monoclinic hafnium oxide (P2$_1$/c), nearest-neighbor Sn$_\text{Hf}$–Sr$_\text{Hf}$ pair, charge -1, spin 1/2, about C1 symmetry, nucleus: Hf with 7 O at 1.98 to 2.33 Å, 2.19 Å from the atom with the most spin by PBEsol on HSE06 geometries (remark: this charge is never the stable one; the isotropic part lacks core polarization) → isotropic ¹⁷⁷Hf hyperfine coupling a -15.7 MHz, axial ¹⁷⁷Hf hyperfine coupling b (A∥ = a + 2b) -0.70 MHz
HZO (HfZrO$_4$) (Pc), nearest-neighbor Ga$_\text{Hf}$–Ta$_\text{Hf}$ pair, polar orthorhombic phase, Hf and Zr in alternate (001) planes, charge +1, spin 1/2, about C1 symmetry, nucleus: Hf with 7 O at 2.03 to 2.37 Å, 2.37 Å from the atom with the most spin by hybrid DFT (HSE06) (remark: a lower, rearranged state exists; the isotropic part lacks core polarization) → isotropic ¹⁷⁷Hf hyperfine coupling a -11.9 MHz, axial ¹⁷⁷Hf hyperfine coupling b (A∥ = a + 2b) 0.36 MHz